With HSE06+D3, we obtain for C2H6N4Se2 (space group P21/c) (at 4.5 GPa) a wavenumber of the lowest-lying optical phonon at the Brillouin zone centre (negative if imaginary) of 69.84 cm⁻¹.
Calculations on KMnAs (space group P4/nmm) with MACE-MPA-0 (machine-learned potential) (remark: not the ground state; doubtful: it includes the strain energy of another functional's geometry) yield a formation enthalpy of -0.31 eV/atom.
With r2SCAN meta-GGA, we obtain for orthorhombic Mn$_{2}$STe (space group No. 26) a formation enthalpy of -0.78 eV/atom.
Calculations on orthorhombic CH$_{3}$GeNO (space group No. 62) (at 6 gigapascals) with rVV10 yield a volume of 9.8 A^3/atom.